Crystal; Symmetry; System; Functional; Result
rhombohedral Al2NP; R3m, no. 160; (0001) in-plane biaxial strain of -2.4%; DFT (PBEsol); "cell parameter a 3.363 Å; c-axis length 17.68 Å; ρ 2.847 g/cm3; mean nearest-neighbour distance 2.013 Å; min. P–1NN distance 2.242 Å; maximum distance from P to its first-shell neighbors 2.346 Å"
monoclinic HfZrO4; P21, no. 4; (010) in-plane biaxial strain of +2.4%; DFT (PBEsol); conduction-band effective mass 2.04 m_0